a hydrogen-like model (on r2SCAN's band mass) predicts that F on O's site in NbVO5 [Pnma] (remark: a hydrogen-like estimate) has a deepest defect energy level above the VBM or below the CBM, whichever is closer (DFT-HSE06) of 0.00 eV and an impurity donor depth below the bottom of the conduction band with the HSE06 hybrid functional of 0.00 eV.
a hydrogen-like model (on r2SCAN's band mass) predicts that Te on N's site in SrCaMg4N4 [P21/m] (remark: a hydrogen-like estimate) has a deepest defect energy level above the VBM or below the CBM, whichever is closer (DFT-HSE06) of 0.01 eV and a Te donor level below the conduction band minimum (HSE06) of 0.01 eV.
a hydrogen-like model (on r2SCAN+rVV10's band mass) gives a Br-for-S substitution (Br_S) in Ac4TeSeS4 [#11] (remark: a hydrogen-like estimate) a deepest defect energy level above the VBM or below the CBM, whichever is closer (DFT-HSE06) of 0.03 eV and a Br donor level below the conduction band minimum (HSE06) of 0.03 eV.
a hydrogen-like model (on r2SCAN's band mass) gives a Hf-for-Ga substitution (Hf_Ga) in SrNdGaO4 [#129] (remark: a hydrogen-like estimate; 4f levels left out) a deepest defect energy level above the VBM or below the CBM, whichever is closer (DFT-HSE06) of 0.02 eV and a Hf donor level below the conduction band minimum (HSE06) of 0.02 eV.
the study of a defect in HSE06 (with r2SCAN+rVV10's lattice and size correction) predicts that interstitial H in HgVO3 [P-1] has a deepest defect energy level above the VBM or below the CBM, whichever is closer (DFT-HSE06) of 1.39 eV, an interstitial H donor level below the CBM (HSE06) of 1.39 eV and a HSE06 ΔE_form(H_i, q = +1) at the top of the valence band with the chemical potential taken from H2 gas of -1.40 eV.
a hydrogen-like model (on r2SCAN's band mass) predicts that a F-for-O substitution (F_O) in Rb3AlO3 [#2] (remark: a hydrogen-like estimate) has a deepest defect energy level above the VBM or below the CBM, whichever is closer (DFT-HSE06) of 0.11 eV and an impurity donor depth below the bottom of the conduction band with the HSE06 hybrid functional of 0.11 eV.
a hydrogen-like model (on r2SCAN's band mass) gives a La-for-Ca substitution (La_Ca) in CaCdO2 [#141] (remark: a hydrogen-like estimate) a deepest defect energy level above the VBM or below the CBM, whichever is closer (DFT-HSE06) of 0.02 eV and a La donor level below the conduction band minimum (HSE06) of 0.02 eV.
a hydrogen-like model (on r2SCAN's band mass) predicts that In on Zn's site in orthorhombic ZnGeN2 [Pna21] (remark: a hydrogen-like estimate) has a deepest defect energy level above the VBM or below the CBM, whichever is closer (DFT-HSE06) of 0.03 eV and an impurity donor depth below the bottom of the conduction band with the HSE06 hybrid functional of 0.03 eV.
a hydrogen-like model (on r2SCAN+rVV10's band mass) gives a F-for-O substitution (F_O) in Ca2CdO3 [#71] (remark: a hydrogen-like estimate) a deepest defect energy level above the VBM or below the CBM, whichever is closer (DFT-HSE06) of 0.02 eV and a F donor level below the conduction band minimum (HSE06) of 0.02 eV.
a hydrogen-like model (on r2SCAN+rVV10's band mass) gives H at an interstitial site (H_i) in CaHgMo2O8 [#13] (remark: a hydrogen-like estimate) a deepest defect energy level above the VBM or below the CBM, whichever is closer (DFT-HSE06) of 0.05 eV and an interstitial H donor level below the CBM (HSE06) of 0.05 eV.
a hydrogen-like model (on r2SCAN+rVV10's band mass) gives a S-for-As substitution (S_As) in GaAlSbAs [#160] (remark: a hydrogen-like estimate) a deepest defect energy level above the VBM or below the CBM, whichever is closer (DFT-HSE06) of 0.01 eV and a S donor level below the conduction band minimum (HSE06) of 0.01 eV.
a hydrogen-like model (on r2SCAN's band mass) gives a La-for-Cd substitution (La_Cd) in Cd3BeS4 [#121] (remark: a hydrogen-like estimate) a deepest defect energy level above the VBM or below the CBM, whichever is closer (DFT-HSE06) of 0.04 eV and a La donor level below the conduction band minimum (HSE06) of 0.04 eV.